Computed values

* Cs₂NaFeC₆N₆ (space group No. 14): HSE06 theoretical band gap 3.08 eV
* C₆H₅IN₂O₂ (space group No. 2): HSE06 theoretical band gap 2.32 eV
* antiperovskite IrMn₃N: r2SCAN+SOC magnetic anisotropy constant 9.25 MJ/m³, magnetic anisotropy energy 1.2 meV per magnetic atom
* WP₂O₇ (space group No. 4): r2SCAN+U mean electron effective mass 8.30 m_e
* PdRh₃B₂ (space group No. 6): r²SCAN nearest neighbours (Rh–B) 2.04 Å, nearest neighbours (Pd–B) 2.18 Å
* RhNb₂Ti₅ (space group No. 42): r²SCAN absorption of a small sphere in water (400 to 700 nm) 13 μm²/μm³, absorption of a small sphere in water (700 to 1350 nm) 4.2 μm²/μm³
* ordered PtTe₁.₅S₀.₅ (space group No. 12): r2SCAN+rVV10 absorption of a small sphere in water (400 to 700 nm) 14 μm²/μm³, absorption of a small sphere in water (700 to 1350 nm) 3.5 μm²/μm³
* Au₄AgCuPd₂ (space group No. 123): r²SCAN interband ε2 (3 eV) 10, interband ε2 (5 eV) 4.7
* In₂PdRh₃La₂ (space group No. 156): r²SCAN colour CIELAB (L*) 78, colour CIELAB (a*) -2, colour CIELAB (b*) 1, colour CIELAB (C*) 3
* RhPdBaO₆ (space group No. 149): r2SCAN shifted to the HSE06 gap refractive index at 589 nm (across c) 0.82, refractive index at 589 nm (along c) 2.19
* BaPtAuAs2 (space group P4/nmm): r²SCAN interband ε2 (3 eV) 9.2, interband ε2 (5 eV) 8.3
* Cu₂LuO₄ (space group No. 15): HSE06 sizes of the largest moments within atomic spheres (Cu) 0.70 μB
* Pt₂ScB (space group No. 180): r²SCAN colour CIELAB (L*) 75, colour CIELAB (a*) 1, colour CIELAB (b*) 6, colour CIELAB (C*) 6
* TiGa₂InBr₆ (space group No. 2): r2SCAN+U+rVV10 shifted to the HSE06 gap theoretical onset above band gap 0.31 eV, onset of direct absorption at 10 per μm 1.85 eV
* Cr₈Cu₃GeS₁₆ (space group No. 160): r²SCAN electrons per atom (filled shells, Cu 3d) 9.6, band centre from the Fermi level (filled shells, Cu 3d) -2.03 eV, electrons per atom (filled shells, Cr 3d) 4.7, band centre from the Fermi level (filled shells, Cr 3d) -2.46 eV, electrons per atom (filled shells, Ge 4s) 1.3, band centre from the Fermi level (filled shells, Ge 4s) -11.06 eV
* SnTi₅ (space group No. 189): r²SCAN volume 17.9 Å³/atom
* Sn₄CrSe₈ (space group No. 166): r2SCAN+rVV10 volume 25.1 Å³/atom
* In₄Co₅Fe (space group No. 123): r²SCAN states at the Fermi level per eV per atom of its element (Fe 3d) 0.085, states at the Fermi level per eV per atom of its element (Co 3d) 0.61, states at the Fermi level per eV per atom of its element (In 5s) 0.020, states at the Fermi level per eV per atom of its element (In 5p) 0.14
* Al₂ZnY₄Li (space group No. 166): r²SCAN interband ε2 (0.5 eV) 23, interband ε2 (0.75 eV) 46, interband ε2 (1 eV) 20, interband ε2 (1.25 eV) 20, interband ε2 (1.5 eV) 20, interband ε2 (2 eV) 21
* UAcTlO₆ (space group No. 163): r²SCAN formation energy -2.69 eV/atom
* TlBiSnBr6 (space group P42nm): r2SCAN+rVV10 electrons per atom (filled shells, Tl 6s) 2.0, band centre from the valence band top (filled shells, Tl 6s) -3.91 eV, electrons per atom (filled shells, Tl 6p) 0.8, electrons per atom (filled shells, Bi 6s) 2.0, band centre from the valence band top (filled shells, Bi 6s) -10.37 eV, electrons per atom (filled shells, Bi 6p) 2.0
* Rh6Zn5Si (space group Immm): r²SCAN shear modulus 90.2 GPa, Young's modulus 236 GPa, Poisson ratio 0.31, density 10.3 g/cm³, hydrostatic bulk modulus 205 GPa, universal anisotropy index 0.28
* ordered CuSiAs₀.₅P₁.₅ (space group No. 5): r²SCAN field gradient Vzz (As) -8.14 ×10²¹ V/m², field gradient's asymmetry (As) 0.90, quadrupole coupling size (As) 61.2 MHz, highest NQR line (As) 34.5 MHz
* Zn₃Y₂Si (space group No. 25): r²SCAN plasma frequency 4.26 eV, rms Fermi velocity 5.09 ×10⁵ m/s, resistivity times mean free path 14.8 ×10⁻¹⁶ Ω m², lowest plasma frequency 3.65 eV, highest plasma frequency 4.77 eV, resistivity times mean free path along best axis 11.3 ×10⁻¹⁶ Ω m²
* NiRe2O8 (space group C2/m): r2SCAN+U+rVV10 magnetisation 0.15 T
* GaIr₄Sc₂Si₃ (space group No. 115): r²SCAN volume 16.1 Å³/atom
* URbTeSe (space group No. 160): r2SCAN+rVV10 magnetisation 0.25 T
* Sc8P3NS3 (space group R-3m): r²SCAN reflectance (450 nm) 31 %, reflectance (550 nm) 26 %, reflectance (633 nm) 25 %, reflectance (650 nm) 26 %
* PdRb₅O₂I (space group No. 123): r²SCAN r2SCAN gap without the coupling 0.54 eV
* FrHTe (space group No. 38): r2SCAN+rVV10 mean electron effective mass 0.28 m_e
* Zr₃SiC (space group No. 63): r²SCAN nearest neighbours (Zr–C) 2.30 Å, nearest neighbours (Zr–Si) 2.76 Å
* Rh₃UB (space group No. 221): r²SCAN theoretical band gap 0.00 eV